Relaxed structures from a DFT study of these cases:
- C on O's site with added H near the interface of amorphous SiO2 on amorphous InGaZnO4
- C on O's site near the interface of amorphous SiO2 on amorphous InGaZnO4

They can include metastable forms and reference structures, such as a clean host or a free molecule. Learned potentials proposed many of the starting structures, and made any amorphous part.

A periodic cell (CGa20HIn20O149Si35Zn20, charge +1), relaxed in r2SCAN:
246
Lattice="11 0 0 0 11 0 0 0 26.3236" pbc="T T T"
Si 9.331 10.07 0.096
O 7.638 9.904 0.186
O 4.687 10.189 0.166
O 6.685 1.817 0.376
O 9.751 0.525 0.526
Zn 0.463 5.687 0.528
O 1.552 7.379 0.519
Zn 8.781 2.11 0.627
O 4.628 3.691 0.565
Ga 6.269 0.08 0.719
O 2.113 2.428 0.694
O 1.998 10.326 0.786
In 5.418 5.72 0.938
O 9.558 5.922 0.949
O 10.061 8.992 1.103
O 6.654 7.397 1.175
In 8.702 7.537 1.773
Ga 0.922 8.701 1.836
Zn 2.977 3.795 1.923
In 1.795 0.949 2.159
O 8.984 3.139 2.236
O 1.028 4.656 2.182
O 6.045 10.728 2.482
Zn 4.548 9.335 2.586
O 4.274 5.324 2.672
O 2.638 8.402 2.814
Ga 10.617 3.589 2.877
O 10.934 7.42 3.05
O 0.679 10.21 3.139
O 5.981 2.751 3.196
O 3.434 10.872 3.221
O 0.425 2.011 3.379
O 3.105 2.478 3.396
O 8.2 8.56 3.519
Zn 7.832 2.44 3.583
Zn 3.558 6.9 3.679
Ga 5.494 4.406 3.788
O 7.021 5.47 3.847
Zn 0.795 5.848 3.826
In 4.971 1.099 3.933
Zn 7.335 10.247 3.913
O 5.048 8.111 4.116
Ga 2.215 9.801 4.131
Zn 6.768 7.347 4.295
O 8.483 0.763 4.375
O 10.266 4.571 4.484
In 10.605 0.553 4.642
In 9.952 8.1 4.738
O 2.352 6.089 4.956
Ga 2.491 2.172 5.11
O 5.921 10.664 5.222
O 1.746 0.484 5.367
O 4.777 4.551 5.472
In 8.294 4.99 5.477
O 7.301 3.108 5.646
O 8.293 7.137 5.726
O 2.633 8.934 5.687
O 10.489 9.771 5.732
O 4.242 1.877 5.813
Zn 4.918 9.068 5.956
O 1.846 3.515 6.246
Zn 10.861 3.685 6.238
O 0.1 6.961 6.194
O 10.188 1.865 6.305
Ga 3.156 4.92 6.303
In 8.068 1.297 6.523
Ga 1.865 7.445 6.504
Ga 5.642 3.46 6.77
H 6.889 10.336 6.945
O 5.97 7.76 7.067
Ga 7.724 8.194 7.205
In 1.946 10.404 7.231
O 9.451 4.774 7.251
Ga 4.491 0.894 7.394
O 3.01 6.337 7.454
Zn 9.798 9.814 7.54
O 4.216 10.092 7.569
C 7.779 10.22 7.578
O 6.074 1.76 7.705
O 6.632 4.85 7.672
Ga 10.231 6.447 7.776
O 3.996 3.845 7.886
O 2.791 1.183 8.136
O 1.575 8.517 8.188
Zn 10.447 1.601 8.325
O 9.185 7.857 8.336
O 0.212 10.842 8.325
O 8.546 2.165 8.521
Ga 2.42 2.936 8.471
Zn 5.599 6.51 8.465
Ga 7.97 3.961 8.641
O 0.6 3.093 8.845
O 0.499 5.85 8.937
O 7.353 10.356 8.976
In 2.309 6.879 9.44
Ga 6.806 1.286 9.56
O 4.332 7.675 9.563
In 4.543 9.66 9.695
Zn 4.847 3.982 9.845
O 6.638 3.239 9.924
Ga 10.787 4.379 9.925
O 8.967 4.915 9.906
O 5.074 0.606 10.039
Zn 0.936 9.624 9.958
O 3.151 2.993 10.251
O 6.373 6.355 10.391
O 3.632 5.506 10.562
In 8.513 9.738 10.73
O 2.732 10.178 10.762
O 10.412 10.516 10.764
O 7.838 0.868 11.118
In 3.217 1.139 11.121
Ga 8.004 5.989 11.145
O 1.41 7.992 11.073
O 9.921 2.779 11.337
O 0.643 4.993 11.445
Ga 4.821 6.77 11.364
O 9.08 7.424 11.525
Zn 2.474 4.266 11.563
Ga 10.631 1.073 11.776
In 7.816 2.905 11.786
O 1.336 1.717 12.034
O 4.72 8.553 12.052
O 5.752 2.617 12.388
In 0.166 6.954 12.367
O 7.587 4.85 12.536
O 7.472 9.473 12.48
Zn 10.721 3.933 12.794
In 2.683 8.967 12.766
O 4.583 5.802 13.094
Zn 7.904 0.352 13.206
O 3.671 1.178 13.172
O 9.91 0.155 13.278
O 2.186 6.916 13.423
Zn 8.5 8.056 13.406
O 2.5 4.214 13.492
Ga 5.75 9.296 13.491
Si 5.198 1.621 13.588
O 10.373 8.505 13.61
O 6.008 0.195 13.653
O 10.185 5.615 13.669
O 1.349 10.251 13.724
O 8.246 2.223 13.879
In 6.007 4.311 13.93
Si 3.134 5.682 13.926
In 1.935 2.073 14.065
Si 10.798 10.002 14.071
O 10.865 2.705 14.224
O 6.776 7.964 14.388
O 4.084 9.29 14.509
O 5.228 2.603 14.842
Si 9.407 2.609 14.964
Si 9.727 5.537 15.228
O 9.028 4.102 15.496
O 6.345 5.502 15.49
O 3.434 5.697 15.507
O 8.684 6.755 15.515
Si 7.041 6.906 15.63
O 10.308 10.141 15.612
O 2.162 2.168 16.024
O 0.049 5.667 16.133
Si 4.037 9.773 16.084
O 9.566 1.604 16.208
O 5.369 10.653 16.298
O 2.731 10.637 16.465
Si 9.454 0.047 16.642
O 7.875 10.709 16.614
Si 3.61 5.153 17.031
O 6.599 7.575 17.026
O 4.458 3.802 17.078
O 4.14 8.537 17.109
Si 2.502 1.105 17.16
Si 6.493 0.209 17.302
O 6.355 1.82 17.416
O 2.111 4.953 17.636
Si 0.589 5.497 17.637
Si 5.014 2.577 17.947
Si 5.21 7.588 17.869
O 3.831 1.474 18.024
O 4.451 6.176 17.967
O 10.02 10.775 18.122
O 1.3 1.057 18.232
O 0.561 6.981 18.292
O 10.601 4.522 18.482
O 6.354 10.605 18.803
Si 10.954 0.734 19.029
O 10.049 2.053 19.3
O 5.672 8.12 19.335
O 5.397 3.133 19.427
Si 1.121 7.366 19.744
O 2.579 8.072 19.66
Si 10.338 3.563 19.757
Si 5.793 9.628 19.948
O 0.339 0.028 20.419
O 3.124 4.053 20.384
O 4.274 9.961 20.42
O 0.121 8.395 20.492
O 1.279 6.015 20.611
O 0.658 3.485 20.679
Si 4.698 3.869 20.66
O 9.114 4.12 20.694
O 5.276 5.368 20.898
Si 3.29 8.792 20.933
Si 1.769 4.559 21.078
Si 0.578 9.722 21.316
O 6.667 9.73 21.299
O 4.026 7.632 21.816
O 2.12 9.519 21.781
O 4.906 3.004 22.014
Si 5.007 6.386 22.119
Si 8.799 3.929 22.266
O 7.492 3.021 22.503
O 6.465 6.951 22.495
O 1.946 4.646 22.677
O 10.742 9.879 22.665
Si 6.675 10.342 22.814
O 6.005 0.814 22.858
O 8.889 8.024 22.875
Si 6.061 2.411 22.968
O 10.114 3.337 22.993
O 8.537 5.368 23.056
O 8.249 10.587 23.149
Si 7.86 6.853 23.252
O 4.386 5.508 23.369
Si 9.393 9.488 23.402
Si 2.937 4.959 23.893
O 6 9.379 23.908
O 5.748 2.859 24.5
Si 10.553 3.32 24.555
O 0.724 2.228 24.774
O 2.968 3.577 24.763
O 2.363 6.216 24.76
O 7.603 6.887 24.869
O 9.722 9.465 24.976
O 2.979 0.809 25.143
O 10.906 4.808 25.147
O 2.829 8.974 25.083
O 9.124 3.06 25.327
Si 2.226 2.262 25.398
In 8.701 5.164 25.586
In 6.175 8.373 25.649
Si 2.755 7.463 25.715
Si 3.108 10.362 25.911
Si 5.924 3.147 26.073
O 4.311 7.194 26.209
O 6.877 4.47 26.317

A periodic cell (CGa20HIn20O149Si35Zn20, charge +1), relaxed in r2SCAN:
246
Lattice="11 0 0 0 11 0 0 0 26.3236" pbc="T T T"
O 6.838 4.538 0.014
Si 9.273 10.102 0.117
O 7.575 9.961 0.199
O 4.609 10.278 0.28
O 6.659 1.889 0.394
O 9.687 0.565 0.529
Zn 0.453 5.779 0.533
O 4.596 3.756 0.585
O 1.521 7.465 0.556
Ga 6.222 0.156 0.714
Zn 8.781 2.175 0.658
O 2.103 2.522 0.757
In 5.371 5.79 0.936
O 1.922 10.411 0.867
O 9.563 6.025 1.014
O 6.649 7.434 1.156
O 9.978 9.046 1.167
In 8.639 7.555 1.932
Ga 0.846 8.777 1.896
Zn 2.977 3.887 1.985
In 1.81 1.041 2.219
O 9.011 3.341 2.175
O 1.065 4.79 2.198
O 6.045 10.886 2.513
Zn 4.58 9.425 2.627
O 4.265 5.424 2.697
O 2.574 8.498 2.849
Ga 10.647 3.72 2.863
O 10.862 7.555 3.144
O 5.994 2.944 3.193
O 0.398 2.106 3.308
O 0.613 10.268 3.3
O 3.458 10.947 3.297
O 3.108 2.538 3.466
Zn 7.856 2.66 3.53
O 8.107 8.614 3.635
Zn 3.547 7.008 3.675
Zn 7.518 10.416 3.738
Ga 5.566 4.614 3.805
Zn 0.794 6 3.831
In 4.983 1.281 3.887
O 7.049 5.702 3.928
O 5.021 8.207 4.144
O 8.523 0.98 4.197
Ga 2.219 9.872 4.17
O 10.334 4.691 4.492
In 10.607 0.727 4.653
Zn 6.752 7.502 4.786
In 9.877 8.271 4.841
O 2.34 6.22 4.978
O 5.988 10.642 5.13
Ga 2.598 2.203 5.231
O 1.716 0.565 5.438
O 4.826 4.658 5.485
In 8.382 5.123 5.507
O 7.384 3.248 5.617
O 2.627 9.043 5.746
O 9.842 10.089 5.839
O 4.356 1.878 5.861
O 8.478 7.165 5.924
H 6.495 10.86 5.928
Zn 4.781 9.092 5.98
O 10.307 2.083 6.273
O 1.965 3.623 6.256
Zn 10.989 3.898 6.255
Ga 3.204 5.06 6.262
O 0.092 7.285 6.283
In 8.217 1.459 6.501
Ga 1.858 7.577 6.601
Ga 5.739 3.58 6.762
O 6.129 7.921 6.863
C 8.767 10.338 6.851
O 9.56 4.904 7.313
In 2.071 10.566 7.338
O 2.959 6.395 7.477
Ga 7.676 8.803 7.502
O 4.285 10.21 7.545
Ga 4.615 1.024 7.646
O 6.261 1.857 7.636
O 6.75 4.976 7.649
Ga 10.063 6.72 7.75
O 4.144 3.96 7.911
O 2.872 1.384 8.132
Zn 10.604 1.914 8.28
O 1.671 8.696 8.258
Zn 5.867 6.668 8.401
O 8.66 2.299 8.499
Ga 2.53 3.133 8.464
Zn 9.793 10.421 8.52
O 0.536 0.246 8.585
Ga 8.084 4.085 8.634
O 8.884 7.813 8.633
O 0.726 3.442 8.718
O 0.438 6.279 8.948
O 6.955 9.523 9.185
Ga 6.845 1.507 9.543
In 2.432 7.007 9.47
O 4.489 7.646 9.463
O 5.088 0.775 9.69
In 4.883 9.639 9.651
Ga 10.913 4.726 9.77
O 6.713 3.389 9.921
Zn 4.911 4.081 9.854
O 9.069 4.876 9.99
Zn 1.073 9.632 10.024
O 3.199 3.053 10.266
O 6.533 6.411 10.469
O 10.153 10.186 10.461
O 3.687 5.561 10.578
In 8.397 8.878 10.581
O 2.97 10.094 10.677
In 3.202 1.113 10.917
O 7.817 0.843 10.958
O 1.489 8.023 11.159
O 9.934 2.571 11.325
Ga 8.057 5.794 11.278
O 0.752 4.945 11.377
Ga 4.93 6.748 11.365
Ga 10.495 0.812 11.514
Zn 2.615 4.288 11.626
O 9.182 7.182 11.681
O 1.266 1.288 11.826
In 7.883 2.791 11.846
O 4.803 8.496 12.04
O 5.765 2.521 12.312
In 0.324 6.82 12.439
O 7.548 9.246 12.468
O 7.604 4.693 12.647
Zn 10.908 3.701 12.653
In 2.793 8.961 12.747
Zn 7.924 0.144 12.931
O 3.674 1.058 12.991
O 4.662 5.776 13.11
O 9.95 10.891 13.07
O 6.024 0.069 13.489
Si 5.194 1.489 13.473
O 2.535 4.253 13.502
O 2.283 6.946 13.457
Zn 8.59 7.922 13.545
Ga 5.825 9.176 13.496
O 10.347 5.379 13.61
O 10.501 8.334 13.673
O 8.295 1.945 13.833
O 1.38 10.208 13.811
In 1.791 1.422 13.942
In 5.944 4.176 13.946
Si 3.199 5.677 13.941
Si 10.799 9.873 14.038
O 10.919 2.47 14.118
O 6.792 7.892 14.493
O 4.128 9.239 14.498
O 5.238 2.415 14.772
Si 9.462 2.417 14.868
Si 9.794 5.339 15.131
O 8.723 6.57 15.335
O 9.072 3.918 15.367
O 6.367 5.355 15.5
O 3.494 5.727 15.528
O 10.225 10.061 15.538
Si 7.089 6.744 15.637
O 2.223 1.872 15.834
O 0.039 5.533 16.125
Si 4.115 9.668 16.088
O 9.629 1.51 16.187
O 5.382 10.649 16.26
O 2.771 10.419 16.569
Si 9.449 10.97 16.631
O 7.87 10.673 16.658
O 4.423 3.738 17.013
Si 3.637 5.132 17.032
Si 2.522 0.957 17.101
O 6.779 7.334 17.109
O 4.361 8.411 17.056
Si 6.479 0.191 17.304
O 6.344 1.801 17.432
O 2.133 4.955 17.636
Si 0.584 5.422 17.63
Si 4.976 2.539 17.922
Si 5.359 7.457 17.896
O 3.817 1.413 17.975
O 4.522 6.085 18.009
O 10.062 10.678 18.088
O 1.301 1.012 18.154
O 0.475 6.91 18.276
O 10.64 4.418 18.485
O 6.307 10.572 18.796
Si 10.983 0.662 18.985
O 10.075 1.969 19.293
O 5.306 3.12 19.407
O 5.759 8.06 19.354
O 2.497 7.993 19.624
Si 1.024 7.314 19.728
Si 10.359 3.476 19.767
Si 5.764 9.586 19.94
O 4.215 9.868 20.337
O 3.106 4.135 20.441
O 0.39 10.972 20.379
O 0.047 8.364 20.479
O 1.151 5.977 20.621
O 0.666 3.421 20.715
Si 4.675 3.869 20.667
O 9.115 4.029 20.677
O 5.335 5.331 20.927
Si 3.233 8.714 20.881
Si 1.717 4.559 21.118
Si 0.547 9.676 21.305
O 6.584 9.759 21.32
O 3.99 7.57 21.758
O 2.083 9.427 21.768
O 4.88 2.989 22.013
Si 5 6.368 22.118
Si 8.78 3.93 22.253
O 7.471 3.03 22.523
O 6.423 6.994 22.527
O 1.882 4.694 22.718
O 10.71 9.888 22.653
Si 6.633 10.365 22.834
O 5.976 0.839 22.914
O 8.863 8.047 22.876
Si 6.034 2.438 22.99
O 10.093 3.375 23.021
O 8.514 5.398 22.956
O 8.213 10.596 23.148
Si 7.847 6.857 23.229
O 4.349 5.518 23.372
Si 9.365 9.506 23.41
Si 2.89 5.024 23.917
O 5.951 9.419 23.944
O 5.712 2.917 24.514
Si 10.512 3.398 24.585
O 2.922 3.657 24.81
O 2.339 6.305 24.774
O 0.681 2.313 24.852
O 7.608 6.885 24.852
O 9.674 9.493 24.995
O 2.773 9.071 25.146
O 2.926 0.886 25.217
O 10.86 4.893 25.171
O 9.084 3.142 25.356
Si 2.188 2.349 25.461
In 6.207 8.386 25.645
In 8.683 5.233 25.683
Si 2.721 7.546 25.745
Si 3.046 10.444 25.993
Si 5.893 3.214 26.086
O 4.282 7.276 26.222

A periodic cell (CGa20HIn20O149Si35Zn20, charge +1), relaxed in r2SCAN:
246
Lattice="11 0 0 0 11 0 0 0 26.3236" pbc="T T T"
Si 9.316 10.066 0.144
O 7.621 9.941 0.248
O 4.714 10.242 0.228
O 6.72 1.85 0.417
O 9.766 0.525 0.535
O 1.552 7.434 0.514
Zn 8.847 2.134 0.613
O 4.651 3.703 0.57
Zn 0.47 5.738 0.551
O 2.14 2.478 0.723
Ga 6.283 0.126 0.787
O 2.021 10.381 0.805
In 5.421 5.751 0.915
O 9.566 5.981 0.961
O 6.646 7.43 1.164
O 10.009 8.995 1.177
In 8.649 7.506 1.891
Ga 0.896 8.689 1.884
Zn 2.998 3.846 1.953
In 1.821 0.968 2.165
O 9.062 3.251 2.169
O 1.084 4.715 2.19
O 6.087 10.831 2.596
O 4.303 5.355 2.663
Zn 4.626 9.331 2.66
O 2.653 8.423 2.82
Ga 10.706 3.604 2.855
O 10.928 7.449 3.084
O 6.044 2.863 3.163
O 0.701 10.212 3.176
O 3.505 10.883 3.25
O 0.455 2.007 3.347
O 3.139 2.496 3.424
Zn 7.893 2.496 3.465
O 8.151 8.508 3.642
Zn 3.618 6.938 3.661
In 4.965 1.252 3.848
Ga 5.573 4.522 3.786
Zn 7.526 10.298 3.844
O 7.036 5.629 3.892
Zn 0.806 5.901 3.879
Ga 2.259 9.816 4.129
O 8.591 0.859 4.204
O 5.086 8.138 4.173
O 10.382 4.526 4.494
In 10.659 0.58 4.671
Zn 6.795 7.404 4.837
In 9.935 8.194 4.771
O 2.421 6.119 4.937
Ga 2.577 2.158 5.173
O 1.758 0.499 5.379
In 8.436 4.969 5.351
O 4.785 4.519 5.451
O 6.337 10.34 5.452
O 7.356 3.182 5.606
O 2.7 8.977 5.689
O 4.303 1.685 5.8
O 10.412 9.856 5.838
O 8.574 6.978 5.87
Zn 4.829 9.019 6.029
O 0.164 6.998 6.064
O 1.923 3.543 6.239
O 10.263 1.888 6.345
Zn 10.944 3.706 6.319
Ga 3.192 4.981 6.304
Ga 1.881 7.486 6.442
In 8.18 1.394 6.455
C 7.145 10.504 6.653
Ga 5.734 3.606 6.779
O 6.116 7.745 6.912
O 9.478 4.757 7.273
In 2.065 10.512 7.266
O 2.985 6.412 7.442
Ga 9.981 6.596 7.478
H 6.455 10.794 7.453
Ga 4.525 0.987 7.623
Ga 7.52 8.805 7.624
O 4.218 10.148 7.593
O 6.058 1.996 7.7
O 6.665 4.952 7.706
Zn 10.476 9.457 7.747
O 4.01 3.971 7.894
O 2.769 1.332 8.117
O 1.436 8.626 8.057
O 9.186 8.135 8.232
Zn 10.459 1.676 8.409
O 8.543 2.225 8.492
Ga 2.435 3.079 8.475
Zn 5.705 6.627 8.456
O 0.365 10.991 8.502
Ga 8.008 4.042 8.633
O 0.6 3.295 8.766
O 0.341 6.197 8.768
In 2.26 7.021 9.383
O 6.913 9.201 9.405
Ga 6.734 1.554 9.478
O 4.32 7.679 9.506
O 5.008 0.73 9.708
Ga 10.799 4.715 9.678
In 4.814 9.634 9.749
Zn 4.852 4.162 9.846
O 8.965 4.951 9.933
O 6.652 3.374 9.973
Zn 0.966 9.79 10.142
O 3.168 3.058 10.257
O 6.273 6.174 10.439
O 3.472 5.595 10.563
O 7.655 0.738 10.84
In 8.338 9.656 10.847
O 2.86 10.163 10.759
O 10.281 10.408 10.86
In 3.191 1.164 11.034
O 1.381 8.054 11.072
Ga 7.926 5.88 11.223
O 0.554 5.017 11.333
Ga 4.749 6.766 11.339
O 9.779 2.573 11.424
Zn 2.379 4.3 11.532
O 8.967 7.339 11.638
Ga 10.572 0.956 11.862
In 7.752 2.688 11.856
O 1.288 1.63 11.973
O 4.775 8.546 12.037
O 5.708 2.508 12.347
In 0.141 6.949 12.35
Zn 10.585 3.887 12.633
O 7.598 4.686 12.588
In 2.717 8.964 12.761
O 7.566 9.511 12.776
O 3.614 1.125 13.106
O 4.561 5.755 13.073
O 9.925 0.094 13.424
O 2.189 6.9 13.383
O 2.451 4.198 13.46
Zn 8.509 7.94 13.527
Ga 5.766 9.232 13.536
Si 5.126 1.561 13.564
O 10.231 5.544 13.646
O 5.947 0.158 13.695
Zn 7.921 0.22 13.721
O 10.399 8.429 13.682
O 1.365 10.193 13.748
In 5.959 4.266 13.909
Si 3.11 5.653 13.903
In 1.902 2.066 14.012
O 8.217 2.127 14.005
O 10.853 2.709 14.143
Si 10.833 9.918 14.15
O 6.67 7.8 14.39
O 4.086 9.232 14.517
O 5.123 2.578 14.792
Si 9.461 2.574 14.982
Si 9.757 5.489 15.197
O 8.66 6.686 15.425
O 9.082 4.058 15.525
O 6.352 5.354 15.539
O 3.422 5.663 15.487
Si 7.01 6.78 15.63
O 10.366 10.05 15.709
O 2.105 2.062 15.987
O 0.043 5.704 16.135
Si 4.047 9.71 16.091
O 9.708 1.567 16.216
O 5.383 10.592 16.298
O 2.738 10.555 16.485
O 7.895 10.77 16.491
Si 9.499 0.025 16.664
Si 3.595 5.129 17.018
O 6.635 7.467 17.038
Si 2.469 1.032 17.145
O 4.403 3.753 17.064
O 4.183 8.472 17.107
Si 6.51 0.189 17.268
O 6.316 1.79 17.399
O 2.096 4.962 17.631
Si 0.58 5.52 17.638
Si 4.97 2.54 17.941
Si 5.244 7.524 17.877
O 3.792 1.432 18.011
O 4.461 6.123 17.966
O 1.267 0.953 18.223
O 9.933 10.768 18.188
O 0.558 7 18.302
O 10.593 4.544 18.482
O 6.453 10.548 18.758
Si 10.924 0.718 19.058
O 10.066 2.071 19.295
O 5.716 8.085 19.33
O 5.367 3.104 19.415
O 2.593 8.095 19.634
Si 1.139 7.383 19.745
Si 10.346 3.581 19.758
Si 5.849 9.605 19.919
O 3.133 4.045 20.414
O 4.324 9.965 20.353
O 0.288 0.041 20.471
O 0.151 8.406 20.515
O 1.315 6.032 20.606
O 0.668 3.508 20.675
Si 4.711 3.864 20.662
O 9.124 4.129 20.7
O 5.288 5.368 20.878
Si 3.322 8.82 20.893
Si 1.78 4.573 21.09
Si 0.601 9.731 21.347
O 6.699 9.73 21.283
O 2.168 9.57 21.743
O 4.055 7.657 21.777
O 4.95 3.014 22.02
Si 5.023 6.401 22.091
Si 8.827 3.946 22.277
O 7.533 3.024 22.524
O 6.485 6.958 22.467
O 1.94 4.672 22.691
O 10.81 9.836 22.734
O 6.05 0.819 22.841
Si 6.726 10.35 22.797
O 8.908 8.028 22.884
Si 6.098 2.415 22.977
O 10.157 3.376 22.997
O 8.552 5.383 23.057
O 8.305 10.593 23.115
Si 7.867 6.863 23.249
O 4.388 5.54 23.345
Si 9.423 9.48 23.429
Si 2.939 5.015 23.894
O 6.055 9.395 23.903
O 5.779 2.844 24.514
Si 10.584 3.367 24.563
O 2.372 6.293 24.735
O 0.758 2.279 24.798
O 2.985 3.647 24.788
O 7.593 6.896 24.861
O 9.68 9.451 25.018
O 2.864 9.041 25.106
O 3.025 0.872 25.176
O 10.924 4.854 25.165
O 9.149 3.097 25.319
Si 2.26 2.322 25.426
In 8.72 5.203 25.606
Si 2.763 7.522 25.717
In 6.202 8.408 25.655
Si 3.14 10.422 25.947
Si 5.952 3.165 26.084
O 4.316 7.231 26.203
O 6.892 4.497 26.312

A periodic cell (CGa20HIn20O149Si35Zn20, charge +2, net moment 1 μB), relaxed in r2SCAN:
246
Lattice="11 0 0 0 11 0 0 0 26.3236" pbc="T T T"
O 7.609 9.905 0.235
Si 9.309 10.023 0.166
O 4.676 10.216 0.205
O 6.716 1.838 0.388
Zn 0.428 5.627 0.523
O 1.515 7.333 0.536
O 9.738 0.479 0.587
Zn 8.851 2.106 0.566
O 4.657 3.698 0.559
Ga 6.257 0.11 0.708
O 2.16 2.539 0.679
In 5.407 5.737 0.882
O 9.529 5.961 0.87
O 2.005 10.415 0.879
O 6.615 7.415 1.161
O 9.986 8.948 1.227
Zn 3.016 3.871 1.939
In 8.599 7.409 1.908
Ga 0.76 8.443 1.933
In 1.949 1.056 2.125
O 9.062 3.226 2.14
O 1.072 4.648 2.192
O 6.02 10.842 2.51
O 4.285 5.351 2.655
Zn 4.635 9.353 2.691
Ga 10.71 3.513 2.837
O 2.452 8.374 2.878
O 10.749 7.223 3.043
O 0.414 1.852 3.239
O 5.991 2.837 3.189
O 3.408 10.829 3.297
O 3.103 2.476 3.45
Zn 7.847 2.478 3.382
Zn 3.567 6.922 3.643
O 8.112 8.54 3.632
O 0.334 9.808 3.723
Zn 7.486 10.327 3.729
Ga 5.571 4.525 3.771
In 4.942 1.201 3.908
O 7.045 5.632 3.853
Zn 0.778 5.812 3.89
O 5.052 8.099 4.148
O 8.534 0.872 4.188
Ga 2.152 9.764 4.173
O 10.408 4.418 4.499
In 10.592 0.592 4.697
In 9.949 8.28 4.699
Zn 6.821 7.41 4.829
O 2.383 6.09 4.951
O 5.945 10.571 5.117
Ga 2.552 2.122 5.22
In 8.463 4.956 5.293
O 1.693 0.469 5.429
O 4.812 4.543 5.446
O 7.347 3.194 5.603
O 2.749 8.975 5.721
O 8.635 6.963 5.809
O 4.271 1.751 5.866
H 6.428 10.861 5.902
Zn 4.816 9.022 6.008
O 0.176 7.218 6.057
O 9.702 9.969 6.094
O 10.3 1.883 6.344
O 1.934 3.535 6.275
Ga 3.223 4.952 6.303
Zn 10.964 3.692 6.378
Ga 1.94 7.459 6.446
In 8.19 1.472 6.492
C 8.481 10.312 6.718
Ga 5.741 3.562 6.762
O 6.214 7.882 6.902
O 9.485 4.751 7.227
In 2.132 10.482 7.321
O 3.091 6.404 7.426
Ga 10.009 6.566 7.407
O 6.194 1.824 7.602
O 4.304 10.158 7.605
Ga 4.541 0.999 7.685
O 6.65 4.951 7.684
Ga 7.63 8.832 7.708
O 4.064 3.888 7.884
O 1.493 8.594 8.064
Zn 10.541 9.291 8.061
O 2.775 1.303 8.173
O 9.219 7.97 8.347
Zn 10.468 1.618 8.427
Zn 5.719 6.657 8.404
O 8.587 2.272 8.506
Ga 2.436 3.061 8.476
O 0.392 10.934 8.485
Ga 8.013 4.082 8.634
O 0.448 6.114 8.64
O 0.596 3.257 8.761
In 2.305 7.013 9.383
O 6.959 9.331 9.397
Ga 6.797 1.542 9.466
O 4.362 7.711 9.481
O 5.034 0.781 9.699
Ga 10.829 4.718 9.652
Zn 4.867 4.164 9.844
In 4.854 9.662 9.783
O 6.656 3.369 9.923
O 8.999 4.998 9.902
O 3.166 3.091 10.251
Zn 1.028 9.864 10.271
O 6.325 6.224 10.402
O 3.526 5.613 10.551
O 2.913 10.204 10.793
O 7.686 0.768 10.859
In 8.37 9.704 10.91
O 10.311 10.482 10.857
In 3.225 1.214 11.066
O 1.413 8.071 11.051
Ga 7.969 5.93 11.202
O 0.576 5.066 11.303
Ga 4.806 6.789 11.326
O 9.793 2.624 11.419
Zn 2.398 4.341 11.529
O 8.989 7.4 11.636
Ga 10.59 1.022 11.896
In 7.763 2.71 11.862
O 1.314 1.672 11.98
O 4.829 8.58 12.018
O 5.713 2.54 12.327
In 0.174 6.991 12.352
Zn 10.595 3.942 12.619
O 7.617 4.721 12.552
In 2.77 8.983 12.792
O 7.611 9.553 12.83
O 3.632 1.169 13.13
O 4.595 5.792 13.059
O 9.945 0.128 13.431
O 2.224 6.932 13.374
O 2.478 4.239 13.451
Ga 5.803 9.264 13.546
Si 5.152 1.603 13.565
O 10.247 5.591 13.633
Zn 8.54 7.957 13.553
O 5.967 0.197 13.687
O 10.431 8.464 13.678
O 1.39 10.223 13.718
Zn 7.94 0.252 13.828
In 5.998 4.311 13.908
Si 3.148 5.687 13.899
In 1.924 2.121 14.03
O 8.239 2.171 14.007
O 10.872 2.751 14.121
Si 10.865 9.953 14.147
O 6.679 7.809 14.382
O 4.119 9.252 14.513
O 5.169 2.624 14.786
Si 9.489 2.62 14.979
Si 9.787 5.535 15.192
O 8.685 6.731 15.416
O 9.114 4.104 15.519
O 6.395 5.374 15.548
O 3.464 5.691 15.478
Si 7.031 6.809 15.634
O 10.408 10.086 15.707
O 2.097 2.088 16.005
O 0.077 5.754 16.116
Si 4.072 9.733 16.093
O 9.743 1.605 16.203
O 5.416 10.604 16.285
O 7.924 10.813 16.442
O 2.762 10.584 16.463
Si 9.531 0.062 16.654
Si 3.62 5.153 17.014
O 6.655 7.503 17.036
O 4.418 3.772 17.058
O 4.2 8.495 17.105
Si 2.481 1.048 17.151
Si 6.541 0.209 17.256
O 6.337 1.808 17.385
O 2.116 4.997 17.613
Si 0.603 5.565 17.626
Si 4.991 2.558 17.931
Si 5.263 7.551 17.879
O 3.813 1.448 18.001
O 4.488 6.146 17.96
O 1.29 0.941 18.237
O 9.934 10.802 18.182
O 0.587 7.046 18.286
O 10.603 4.591 18.457
O 6.499 10.558 18.741
Si 10.931 0.741 19.062
O 10.085 2.107 19.265
O 5.734 8.111 19.331
O 5.396 3.118 19.404
O 2.616 8.16 19.617
Si 10.348 3.621 19.727
Si 1.174 7.424 19.73
Si 5.885 9.63 19.916
O 3.132 4.011 20.373
O 4.364 10.006 20.357
O 0.26 0.065 20.483
O 0.178 8.424 20.521
Si 4.71 3.867 20.641
O 1.381 6.061 20.564
O 0.658 3.553 20.656
O 9.118 4.158 20.669
O 5.25 5.384 20.857
Si 3.341 8.873 20.885
Si 1.8 4.591 21.051
O 6.742 9.751 21.278
Si 0.608 9.757 21.352
O 2.184 9.626 21.731
O 4.059 7.696 21.768
O 4.949 3.023 22.005
Si 5.018 6.429 22.064
Si 8.825 3.951 22.243
O 6.499 6.968 22.402
O 7.531 3.032 22.492
O 1.964 4.692 22.652
O 10.819 9.836 22.746
O 6.066 0.823 22.838
Si 6.737 10.352 22.8
O 8.922 8.021 22.9
Si 6.101 2.421 22.953
O 10.152 3.365 22.956
O 8.549 5.379 23.057
Si 7.855 6.868 23.222
O 8.309 10.578 23.172
O 4.4 5.578 23.338
Si 9.441 9.469 23.453
Si 2.952 5.024 23.862
O 6.033 9.396 23.889
O 5.782 2.855 24.491
Si 10.581 3.337 24.519
O 3.002 3.638 24.735
O 2.36 6.276 24.726
O 0.762 2.261 24.767
O 7.537 6.882 24.828
O 9.712 9.417 25.047
O 10.923 4.821 25.12
O 2.999 0.855 25.189
O 2.761 9.027 25.166
O 9.148 3.061 25.277
Si 2.266 2.329 25.383
In 8.7 5.179 25.515
In 6.179 8.389 25.631
Si 2.719 7.49 25.732
Si 3.089 10.412 25.975
Si 5.956 3.16 26.059
O 4.277 7.231 26.22
O 6.899 4.484 26.303
